First-principles data

| Crystal | Symmetry | Functional | Compression modulus [GPa] |
|---|---|---|---|
| MgZn₁₅Si₈O₄₀ | P1, triclinic | r²SCAN | 101 |
| CaBiCrO₅ | Pbca, orthorhombic | r2SCAN+U | 72 |
| MnCoSn₄ | I422, tetragonal | r²SCAN | 74 |
| Sc₅HfN₅ | C2/m, monoclinic | r²SCAN | 193 |